{"compound": "N_i near the a-Al2O3/a-InGa3Zn2O8 interface", "system": "0.7 Å into the amorphous InGa3Zn2O8 from interface 2, bonded to 1 In + 2 O at charge +3, bonded to 1 Ga + 1 O + 2 Zn at charge -1", "method": "HISS", "remark": "one site in one model; one charge is only metastable; the glass itself may hold the carrier; the same calculation in HSE06 missed its lab check", "(0/-1) charge transition level above the VBM of amorphous InGa3Zn2O8 [eV]": 3.84}
{"compound": "O_i near the a-HfO2/a-InGa3Zn2O8 interface", "system": "3.1 Å into the amorphous HfO2 from interface 1, bonded to 1 Hf + 2 O at charge +2, bonded to 4 Hf at charge -2", "method": "HSE06 hybrid DFT", "remark": "one site in one model; a metastable level; includes a wider rearrangement of the stack; the defect moves or rebonds away from this site; not converged with the cell's size; its depth differs with its charge; this method missed its lab check", "(0/-1) charge transition level above the VBM of amorphous InGa3Zn2O8 [eV]": 2.32, "trap depth below the conduction band of amorphous InGa3Zn2O8, 0/-1 transition [eV]": 0.54, "(0/-1) charge transition level above the VBM of amorphous HfO2 [eV]": 1.80, "trap depth below the conduction band of amorphous HfO2, 0/-1 transition [eV]": 3.76, "(-1/-2) charge transition level above the VBM of amorphous InGa3Zn2O8 [eV]": 1.95, "trap depth below the conduction band of amorphous InGa3Zn2O8, -1/-2 transition [eV]": 0.91}